Simulation summary

* MoCl4 + N2H4 → Mo(NH2)2Cl4 (gas phase, oxidative addition): PBE0-D3(BJ)//ωB97X-D3(BJ) (remark: the same calculation in ωB97M-V missed its lab check on transition metals' reaction enthalpies; the path may end in a higher isomer of the product) reaction enthalpy at 298 K -69.6 kJ/mol
* the gas-phase reaction Rh(iPr-amd)(cod) + NH3 → Rh(NH2)(cod) + HiPr-amd, cod: 1,5-cyclooctadiene, iPr-amd: N,N'-diisopropylacetamidinato: ωB97M-V//PBE0-D3(BJ) (remark: not checked against measurements) reaction enthalpy at 298 K 140.3 kJ/mol, Gibbs energy of reaction at 298 K and 1 bar 122 kJ/mol, Gibbs energy of reaction at 500 K and 1 bar 107 kJ/mol, Gibbs energy of reaction at 700 K and 1 bar 92 kJ/mol
* gas-phase reaction Al(CH3)2Br → Al(CH3)Br + CH3: PBE0-D3(BJ) (remark: not checked against measurements) reaction enthalpy at 298 K 330.2 kJ/mol, reaction entropy at 298 K and 1 bar 149 J/(mol K)
* gas-phase reaction ZrCp(NMe2)3 + NH3 → ZrCp(NH2)(NMe2)2 + HNMe2: ωB97M-V//PBE0-D3(BJ) (remark: not checked against measurements) reaction enthalpy at 298 K 0.6 kJ/mol, Gibbs energy of reaction at 298 K and 1 bar -7 kJ/mol, Gibbs energy of reaction at 500 K and 1 bar -14 kJ/mol, Gibbs energy of reaction at 700 K and 1 bar -21 kJ/mol
* protonolysis reaction NbF5 + (CH3)2NNH2 → Nb(CH3N(CH3)NH)F4 + HF in the gas phase: CCSD(T)//ωB97X-D3(BJ) (remark: the same calculation in ωB97M-V missed its lab check on transition metals' reaction enthalpies) reaction enthalpy at 298 K -3.6 kJ/mol
* the gas-phase reaction Zn(C2H5)Br → ZnHBr + C2H4: CCSD(T)//PBE0-D3(BJ) (remark: not checked against measurements) reaction enthalpy at 298 K 114.0 kJ/mol
* vapor-phase conversion of Al(CH3)2Cl to Al(N(CH3)2)(CH3)2 by ligand exchange with SiH3N(CH3)2 (byproduct SiH3Cl): CCSD(T)//ωB97X-D3(BJ) (remark: not checked against measurements) reaction enthalpy at 298 K 32.7 kJ/mol
* vapor-phase ligand metathesis of RuF5 with Zn(C2H5)2 giving Ru(C2H5)F4 and Zn(C2H5)F: ωB97M-V//ωB97X-D3(BJ) (remark: not checked against measurements) reaction enthalpy at 298 K -248.1 kJ/mol, Gibbs energy of reaction at 100 °C and 1 bar -254.3 kJ/mol, Gibbs energy of reaction at 200 °C and 1 bar -256.2 kJ/mol, Gibbs energy of reaction at 300 °C and 1 bar -258.1 kJ/mol, Gibbs energy of reaction at 400 °C and 1 bar -260.1 kJ/mol
* vapor-phase ligand metathesis of PtF6 with AlCl3 giving PtClF5 and AlCl2F: r2SCAN-D4//ωB97X-D3(BJ) (remark: not checked against measurements; strong spin-orbit coupling is left out) reaction enthalpy at 298 K -95.6 kJ/mol
* the gas-phase reaction SbH2(OMe) → SbH + MeOH: PBE0-D3(BJ) (remark: not checked against measurements) reaction enthalpy at 298 K 92.8 kJ/mol, reaction entropy at 298 K and 1 bar 141 J/(mol K)
* gas-phase reaction AlCpI2 → AlI2 + Cp: PBE0-D3(BJ) (remark: not checked against measurements) reaction enthalpy at 298 K 315.3 kJ/mol, reaction entropy at 298 K and 1 bar 189 J/(mol K)
* gas-phase reaction CH3CH2SH + cyclo[NHSiH2NHSiH2] → CH3CH2SSiH2NHSiH2NH2, second reactant: a molecular model of a silazane ring of two Si; surface modeled: silicon nitride: ωB97M-V//ωB97X-D3(BJ) (remark: not checked against measurements; a structure keeps a stray imaginary mode) reaction enthalpy at 298 K -90.8 kJ/mol, Gibbs energy of reaction at 100 °C and 1 bar -35.3 kJ/mol, Gibbs energy of reaction at 200 °C and 1 bar -19.3 kJ/mol, Gibbs energy of reaction at 300 °C and 1 bar -3.3 kJ/mol, Gibbs energy of reaction at 400 °C and 1 bar 12.7 kJ/mol
* gas-phase reaction ZnH(NMe2) → Zn + HNMe2: r2SCAN-D4//PBE0-D3(BJ) (remark: not checked against measurements) reaction enthalpy at 298 K 15.4 kJ/mol
* vapor-phase ligand metathesis of B(CH3)3 with SiH2Cl2 giving BCl(CH3)2 and SiH2ClCH3: PBE0-D3(BJ)//ωB97X-D3(BJ) (remark: not checked against measurements) reaction enthalpy at 298 K -11.6 kJ/mol
* gas-phase reaction Mo(NtBu)2(OtBu)2 → Mo(NtBu)2(OH)(OtBu) + Me2C=CH2: ωB97M-V//PBE0-D3(BJ) (remark: not checked against measurements) reaction enthalpy at 298 K 75.7 kJ/mol, Gibbs energy of reaction at 298 K and 1 bar 16 kJ/mol, Gibbs energy of reaction at 500 K and 1 bar -27 kJ/mol, Gibbs energy of reaction at 700 K and 1 bar -70 kJ/mol
* gas-phase reaction Zn(iPr-amd)(C2H5) → Zn(iPr-amd) + C2H5, iPr-amd: N,N'-diisopropylacetamidinate: ωB97M(2)//PBE0-D3(BJ) (remark: not checked against measurements) reaction enthalpy at 298 K 289.4 kJ/mol